Calculated properties

Crystal & Symmetry & System & Method & Remark & Result \\
\hline
Tm$_{2}$GeTe$_{4}$ & P1, no. 1 & - & r2SCAN+rVV10 & 4f moments left out & net spin moment 0.00 Bohr magnetons per atom \\
GeSbAsSe$_{5}$ & P2$_{1}$2$_{1}$2$_{1}$, no. 19 & - & r2SCAN+rVV10 & - & net spin moment 0.00 Bohr magnetons per atom \\
Co$_{3}$NiPt$_{5}$ & Cmcm, no. 63 & - & DFT-r2SCAN & - & E$_{form}$ -0.15 eV per atom \\
Sn$_{4}$C & P-3m1, no. 164 & - & DFT-r2SCAN & - & mean atomic volume 31.5 A^3/atom \\
HgBe$_{3}$O$_{4}$ & I-4m2, no. 119 & - & r2SCAN+rVV10 & - & net spin moment 0.00 Bohr magnetons per atom \\
Ni$_{3}$VO$_{5}$ & P-1, no. 2 & - & r2SCAN+U & - & density ρ 5.68 g/cm³; energy above the convex hull of competing phases 34 meV/atom \\
Na2CoAlO4 & Pc & (101) surface & DFT-r2SCAN & - & surface energy γ 1.00 J m-2 \\
HB3O5 & P21 & - & DFT-HSE06 & - & calculated minimum direct band gap 9.83 eV \\
Sn$_{2}$SiTe$_{6}$ & P6$_{3}$/mcm, no. 193 & - & r2SCAN+rVV10 & - & E$_{form}$ -0.03 eV per atom \\
Sr5VSb4 & C2 & - & DFT-r2SCAN & - & E$_{form}$ -1.06 eV per atom \\
Sr$_{12}$Co$_{5}$FeGa$_{6}$As$_{6}$O$_{18}$ & C222, no. 21 & - & DFT-PBEsol & the magnetic order is undecided & site magnetic moment (max.) 0.32 Bohr magnetons; μ$_{0M}$ 0.02 T; magnitude of the spin polarization at the Fermi level 32 % \\
FeOs$_{4}$AlB$_{2}$ & P-6m2, no. 187 & - & DFT-r2SCAN & - & calculated E$_{g}$ 0.00 eV \\
HfZr$_{4}$C$_{4}$ & Cm, no. 8 & - & DFT-r2SCAN & - & net spin moment 0.00 Bohr magnetons per atom \\
MgNb$_{2}$N$_{4}$ & Cmcm, no. 63 & - & DFT-r2SCAN & - & calculated E$_{g}$ 0.65 eV \\
YZrIrO6 & P2/c & - & DFT-r2SCAN & - & E$_{form}$ -2.60 eV per atom \\
Ti$_{2}$FeNi$_{3}$ZnSn & R3m, no. 160 & double counting: fixed, bands: pbesol, kelvin: 600 & PBEsol+DMFT at 600 K with a fixed double counting & - & magnetic-ion character at the poorer band edge in DMFT, set to 0 if gapless or if a wide band determines the gap 0.00 % \\
Pd8AuAl2 & C2/m & (51-1) surface & DFT-r2SCAN & - & work function φ 4.94 eV \\
(1 1 0) NaSrMgBiSe surface & P4/nmm, no. 129 & - & r2SCAN+rVV10 & - & surface energy γ 0.58 J m-2 \\
Sr$_{2}$AlIrS$_{5}$ & Pca2$_{1}$, no. 29 & - & DFT-r2SCAN & - & mean atomic volume 21.5 A^3/atom \\
BaY$_{2}$TiO$_{6}$ & Cmc2$_{1}$, no. 36 & - & DFT-r2SCAN & - & E$_{form}$ -3.53 eV per atom \\
FeTa$_{3}$N$_{6}$ & Ia-3, no. 206 & - & DFT-r2SCAN & - & density ρ 9.97 g/cm³; energy above the convex hull of competing phases 89 meV/atom; atomization energy per atom 6.69 eV per atom \\
Li$_{6}$Mn$_{2}$ON$_{2}$S & P4mm, no. 99 & - & DFT-r2SCAN & - & E$_{form}$ -1.07 eV per atom \\
CeTm$_{2}$O$_{4}$ & R-3m, no. 166 & - & r2SCAN+U & - & E$_{form}$ -3.73 eV per atom \\
CoPtGa2O6 & Pnnm & - & DFT-HSE06 & - & calculated minimum direct band gap 2.76 eV; density ρ 7.69 g/cm³ \\
FeScTaO$_{5}$ & P2$_{1}$, no. 4 & - & r2SCAN+U & - & E$_{form}$ -3.02 eV per atom \\
Pd$_{3}$B$_{2}$ & P2$_{1}$/c, no. 14 & - & DFT-r2SCAN & - & net spin moment 0.00 Bohr magnetons per atom \\
(2 1 0) Fe$_{4}$AlGeO$_{8}$ surface & P2$_{1}$3, no. 198 & - & DFT-r2SCAN & - & surface energy γ 1.04 J m-2 \\
CoFeGe2 & Cmmm & - & DFT-r2SCAN & - & density ρ 7.71 g/cm³; atomization energy per atom 4.28 eV per atom; DOS at the Fermi level 0.444 per eV per atom \\
(10-10) hexagonal Cr$_{5}$Si$_{3}$ surface & - & - & DFT-r2SCAN & - & work function φ 4.94 eV \\
SrSb$_{2}$Te$_{4}$ & Cmcm, no. 63 & - & DFT-r2SCAN & - & mean atomic volume 34.7 A^3/atom \\
Bi$_{2}$Mg$_{9}$Te$_{6}$ & C2, no. 5 & light: 520, lifetime: 1, gap: HSE06, bands: semilocal & a photovoltaic cell's simulation (drift-diffusion, with HSE06's gap and AMSET on r2SCAN's bands) & - & PCE under a 520 nm laser 43.6 %; open-circuit voltage (V$_{OC}$) at a laser wavelength of 520 nm 1.27 V; short-circuit current per unit incident power under 520 nm laser illumination 410 mA/W; fill factor under 520 nm laser illumination 84 % \\
Ga$_{3}$AlO$_{6}$ & C2/m, no. 12 & - & DFT-r2SCAN & - & mean atomic volume 10.2 A^3/atom \\